First-principles data

Formula  Space group  Functional  Result  experiment
Mg2Si2P3Sb  C2  SevenNet-l3i5 (machine-learned potential)  volume per atom 23.3 Å^3/atom  -
B1 AlN  -  DFT (PBEsol)  calculated VBM–CBM gap 4.55 eV  AlN (adamantine, P63mc): band gap = 6.2 eV (300 K)